First-principles data

* antiparallel bilayer of PtS2 on H-MoTe2 in AbA CbA stacking, sites lettered from the bottom, anions in capitals, strained to a common lattice: optB86b-vdW (remark: not checked against measurements; sensitive to the choice of valence shells) energy relative to AbA BaC stacking 9.05 meV per unit cell, interlayer spacing between the facing atomic planes 3.090 Å
* antiparallel bilayer of SnS2 on H-MoTe2 midway between AbA BaC and AbA CbA stacking, sites lettered from the bottom, anions in capitals, strained to a common lattice: optB86b-vdW (remark: not checked against measurements; rough, as the gap is nearly or fully closed; sensitive to the choice of valence shells) energy relative to AbA BaC stacking 24.97 meV per unit cell, interlayer spacing between the facing atomic planes 3.290 Å